First-principles data

hybrid DFT (HSE06) predicts that hydrogen interstitial close to the amorphous Al2O3/amorphous In3GaZn2O8 interface (host a-In3GaZn2O8, depth from interface 2: 3.3 Å, bonded neighbors: 1 O at q = +1, 1 In and 1 Zn at q = -1) (remark: one site in one model; shallow levels aren't counted) has a stable charge state across the a-In3GaZn2O8 band gap of 1 e.